{"formula": "CaSiN2 (calcium silicon nitride)", "sg": "Pbca, no. 61", "case": "N self-interstitial", "xc": "HSE", "remark": "further charges may be stable", "E(3−/1−) - E_VBM [eV]": 3.67, "E_CBM - E(3−/1−) [eV]": 1.08}
{"formula": "larnite (dicalcium silicate)", "case": "Mn substitutional on Ca", "xc": "HSE", "remark": "further charges may be stable", "E(1+/2+) - E_VBM [eV]": 0.14, "E_CBM - E(1+/2+) [eV]": 6.50, "E(0/1+) - E_VBM [eV]": 1.74, "E_CBM - E(0/1+) [eV]": 4.90, "E(3−/0) - E_VBM [eV]": 6.45, "E_CBM - E(3−/0) [eV]": 0.20}